substitutional N at the O site in amorphous InGaZnO₄ quenched at 3 K/ps (at an O site originally bonded to Ga at 1.84 Å, In at 2.06 Å, In at 2.12 Å) was studied in r²SCAN (remark: a learned potential made the glass; not checked against measurements, and a related check on crystals missed; a single hole may be bound too weakly; one site in one model), where its effective electron correlation energy (U) equals 0.38 eV.
Within HISS, self-trapped holes (a peroxide at charge +2) in amorphous In-Ga-Zn oxide (In:Ga:Zn = 1:1:2) (on atoms within a few Å of an O site at the top of the valence band, originally bonded to Zn at 1.83 Å, Zn at 1.91 Å, Zn at 1.92 Å) (remark: a learned potential made the glass; not checked against measurements, and a related check on crystals missed; a single hole may be bound too weakly; one site in one model) is found to have an effective electron correlation energy (U) of 0.19 eV.
oxygen interstitial defect in a-In-Ga-O, In/Ga = 1/1 (at a site where it rests at charge 0 as a peroxide ion, with O bonded to Ga at 1.91 Å, In at 2.34 Å, and O bonded to In at 2.13 Å, In at 2.28 Å) was studied in r²SCAN (remark: a learned potential made the glass; not checked against measurements, and a related check on crystals missed; a single hole may be bound too weakly; one site in one model; includes a lasting rearrangement of the glass), where its effective electron correlation energy (U) equals -0.06 eV.
Si substituting for C close to the interface between SiO₂ and 4H-SiC(112̄0) (2.0 Å into the 4H-SiC from interface 2, at a site bonded to 4 Si) was studied in TASK (remark: one site in one model; includes a wider rearrangement of the stack; not converged with the cell's size; its depth differs with its charge; the same calculation in HSE06 missed its lab check), where its disproportionation energy U_eff for 2 D^q → D^(q+1) + D^(q−1), q = +1 equals -0.60 eV.
Within TASK, near-interface oxygen vacancy in a-HfO₂/a-In₃GaZn₂O₈ (6.4 Å into the amorphous In3GaZn2O8 from interface 1, at a site bonded to 1 Ga + 2 In + 1 Zn) (remark: one site in one model; not converged with the cell's size; a lower structure may be missing; the same calculation in HSE06 missed its lab check) is found to have a disproportionation energy U_eff for 2 D^q → D^(q+1) + D^(q−1), q = +1 of -1.71 eV.
Within HSE06 (relaxed in HSE06), interstitial O in amorphous In-Ga-Zn-O with an In:Ga:Zn atomic ratio of 3:1:2 (at a site where it rests at charge 0 as a peroxide ion, with O bonded to Ga at 1.95 Å, Zn at 2.38 Å, and O bonded to Zn at 1.98 Å, In at 2.40 Å, In at 2.50 Å) (remark: a learned potential made the glass; not checked against measurements, and a related check on crystals missed; one site in one model; includes a lasting rearrangement of the glass) is found to have an effective electron correlation energy (U) of -0.84 eV.
Within HISS, near-interface oxygen vacancy in a-HfO₂/a-InGaZnO₄ (2.7 Å into the amorphous InGaZnO4 from interface 1, at a site bonded to 1 Ga + 1 In + 1 Zn) (remark: one site in one model; a lower structure may be missing; the same calculation in HSE06 missed its lab check) is found to have a disproportionation energy U_eff for 2 D^q → D^(q+1) + D^(q−1), q = +1 of -0.54 eV.
Within HSE06, interstitial H near the interface of SiO2 on Si0.75Ge0.25(001) strained to Si (5.6 Å into the amorphous SiO2 from interface 1, bonded to 1 O at charge +1, bonded to 1 Si at charge -1) (remark: one site in one model; its depth differs with its charge; this method missed its lab check) is found to have a disproportionation energy U_eff for 2 D^q → D^(q+1) + D^(q−1), q = 0 of -1.31 eV.
Within DD-PBE0, an interstitial O2 molecule in amorphous In-Zn oxide (In:Zn = 1:5) (at a site beside a void where it rests at charge 0 as a triplet O2 molecule, with O bonded to In at 2.62 Å, and O bonded to Zn at 2.44 Å) (remark: a learned potential made the glass; not checked against measurements, and a related check on crystals missed; one site in one model; includes a lasting rearrangement of the glass) is found to have an effective electron correlation energy (U) of 1.02 eV.
a Si vacancy near the SiO₂/Si(001) interface (model 3) (3.3 Å into the Si from interface 2, at a site bonded to 4 Si) was studied in HISS (remark: one site in one model; a nearby site is lower; a lower state of another sort isn't counted; the defect moves or rebonds away from this site; includes a wider rearrangement of the stack; the same calculation in HSE06 missed its lab check), where its disproportionation energy U_eff for 2 D^q → D^(q+1) + D^(q−1), q = -1 equals -0.52 eV.
near-interfacial V_O in model 2 of an amorphous SiO₂/InGaZnO₄ bilayer, both layers amorphous (3.4 Å into the amorphous InGaZnO4 from interface 2, at a site bonded to 1 Ga + 1 In + 1 Zn) was studied in r²SCAN (remark: one site in one model; includes a wider rearrangement of the stack; a lower structure may be missing; the same calculation in HSE06 missed its lab check), where its disproportionation energy U_eff for 2 D^q → D^(q+1) + D^(q−1), q = +1 equals -0.25 eV.
interstitial molecular O₂ in amorphous indium gallium oxide (In:Ga = 3:1) (at a site beside a void where it rests at charge 0 as a triplet O2 molecule, with O bonded to no metal, and O bonded to In at 2.49 Å) was studied in HSE06 (remark: a learned potential made the glass; not checked against measurements, and a related check on crystals missed; one site in one model), where its effective electron correlation energy (U) equals 0.35 eV.